Crystal & Theory & Remark & Result \\
\hline
film of a-P₀.₉Pr₀.₁O₂.₄ on GaN & r2SCAN with hybrid band edges & a learned potential made the glass; this method failed a lab check: barrier for electrons; 4f levels left out & conduction-edge offset (P₀.₉Pr₀.₁O₂.₄ relative to GaN) 5.148 eV \\
ScGe (111) [Cmcm] on a TiO₂ (110) [P4₂/mnm] substrate & r2SCAN+rVV10 with HSE06 band edges & this method failed a lab check: a barrier's change between two metals on one substrate & ΦBn 0.38 eV; ΦBp 3.00 eV \\
Pm-3m MgAu(110) on R-3c AlF3(01-12) & r2SCAN+rVV10 with HSE06 band edges & this method failed a lab check: a barrier's change between two metals on one substrate & ΦBn 2.95 eV; ΦBp 7.80 eV \\
Ge (111) contacted by Hf₂Ni & r2SCAN with HSE06 band edges & this method failed its lab check & ΦBn 0.50 eV; ΦBp 0.15 eV \\
ZnO (0001̄) contacted by WNi₄ & r2SCAN with HSE06 band edges & this method failed its lab check & ΦBn 0.49 eV; ΦBp 2.01 eV \\
YGa2 on 6H-SiC(0001) & r2SCAN with HSE06 band edges & this method failed its lab check & ΦBn 1.08 eV; ΦBp 1.83 eV \\
Pd (001)/Ta₂O₅ (111) & r2SCAN+rVV10 with HSE06 band edges & - & ΦBn 1.58 eV \\
P-62m TaN(10-11) on P-31m BaSb2O6(10-12) & r2SCAN+rVV10 with HSE06 band edges & this method failed a lab check: a barrier's change between two metals on one substrate & ΦBn 0.09 eV; ΦBp 4.78 eV \\
diamond (111) contacted by Hf₃Rh₅ & r2SCAN with HSE06 band edges & this method failed its lab check & ΦBn 4.09 eV; ΦBp 1.21 eV \\
TiGa3 on c-BN(110) & r2SCAN with HSE06 band edges & this method failed its lab check & ΦBn 2.87 eV; ΦBp 2.91 eV \\
HfW₂ (100) [Fd3̄m] on a ZnAl₂Te₄ (100) [I4̄] substrate & r2SCAN+rVV10 with HSE06 band edges & this method failed a lab check: a barrier's change between two metals on one substrate & ΦBn 1.43 eV; ΦBp 0.76 eV \\
film of a-Tm₂O₃ on InP & r2SCAN with hybrid band edges & a learned potential made the glass; this method failed its lab check; 4f levels left out & conduction-edge offset (Tm₂O₃ relative to InP) 2.398 eV; valence-edge offset (barrier for holes) 1.93 eV \\
ZnO (0001̄) contacted by NbPtSi & r2SCAN with HSE06 band edges & this method failed its lab check & ΦBn 0.22 eV; ΦBp 2.28 eV \\
3C-SiC (110) contacted by TaAl₃ & r2SCAN with HSE06 band edges & this method failed its lab check & ΦBn 0.75 eV; ΦBp 1.47 eV \\
film of a-Sc₀.₇Al₀.₃O₁.₅ on GaN & r2SCAN with hybrid band edges & a learned potential made the glass; this method failed a lab check: barrier for electrons & conduction-edge offset (Sc₀.₇Al₀.₃O₁.₅ relative to GaN) 1.896 eV \\
NbP (101) [I4₁md] on a CdSe (110) [F4̄3m] substrate & r2SCAN+rVV10 with HSE06 band edges & this method failed a lab check: a barrier's change between two metals on one substrate & ΦBn -0.32 eV; ΦBp 1.71 eV \\
MnBi (101̄0) [P6₃/mmc] on a ZnTe (110) [F4̄3m] substrate & r2SCAN+rVV10 with HSE06 band edges & this method failed a lab check: a barrier's change between two metals on one substrate & ΦBn 1.12 eV; ΦBp 0.92 eV \\
BaMoO₃ (100) [Pm3̄m] on a Sc₂Si₂O₇ (110) [C2/m] substrate & r2SCAN+rVV10 with HSE06 band edges & this method failed a lab check: a barrier's change between two metals on one substrate & ΦBn 1.66 eV; ΦBp 4.72 eV \\
6H-SiC (0001̄) contacted by GdB₆ & r2SCAN with HSE06 band edges & this method failed its lab check; 4f levels left out & ΦBn 2.63 eV; ΦBp 0.28 eV \\
Cmcm TaB(111) on P3121 Te(10-10) & r2SCAN+rVV10 with HSE06 band edges & this method failed a lab check: a barrier's change between two metals on one substrate & ΦBn 0.28 eV; ΦBp 0.13 eV \\
AuSn (101̄0) [P6₃/mmc] on a Sr₂ZnN₂ (110) [I4/mmm] substrate & r2SCAN+rVV10 with HSE06 band edges & this method failed a lab check: a barrier's change between two metals on one substrate & ΦBn 0.38 eV; ΦBp 1.24 eV \\
InP (100) contacted by RuB₂ & r2SCAN with HSE06 band edges & this method failed its lab check & ΦBn 0.39 eV; ΦBp 0.95 eV \\
CoSi2 on ZnO(000-1) & r2SCAN with HSE06 band edges & this method failed its lab check & ΦBn -0.10 eV; ΦBp 2.60 eV \\
6H-SiC (0001) contacted by Yb₃Si₅ & r2SCAN with HSE06 band edges & this method failed its lab check & ΦBn 0.91 eV; ΦBp 1.99 eV \\
P63/mmc NiAs(10-11) on R-3m SrNiF6(11-20) & r2SCAN+rVV10 with HSE06 band edges & this method failed a lab check: a barrier's change between two metals on one substrate & ΦBn 0.55 eV; ΦBp 3.28 eV \\
4H-SiC (0001) contacted by TaNi₃ & r2SCAN with HSE06 band edges & this method failed its lab check & ΦBn 1.49 eV; ΦBp 1.65 eV \\
Ag (001)/BaO-terminated BaSnO₃ (001) & r2SCAN+rVV10 with HSE06 band edges & - & ΦBn 0.19 eV \\
WSi₂ (101) [I4/mmm] on an Y₂GeO₅ (201̄) [C2/c] substrate & r2SCAN+rVV10 with HSE06 band edges & this method failed a lab check: a barrier's change between two metals on one substrate & ΦBn 1.46 eV; ΦBp 4.40 eV \\
ScNi2Ga on 6H-SiC(0001) & r2SCAN with HSE06 band edges & this method failed its lab check & ΦBn 0.87 eV; ΦBp 2.03 eV \\
CoSi (100) [P2₁3] on a GaAs (110) [F4̄3m] substrate & r2SCAN+rVV10 with HSE06 band edges & this method failed a lab check: a barrier's change between two metals on one substrate & ΦBn 0.75 eV; ΦBp 0.56 eV \\
RuAl (110) [Pm3̄m] on a LaSb₅O₁₂ (101̄4) [R3̄m] substrate & r2SCAN+rVV10 with HSE06 band edges & this method failed a lab check: a barrier's change between two metals on one substrate & ΦBn 1.97 eV; ΦBp 2.73 eV \\
6H-SiC (0001̄) contacted by TiPdGe & r2SCAN with HSE06 band edges & this method failed its lab check & ΦBn 0.36 eV; ΦBp 2.55 eV \\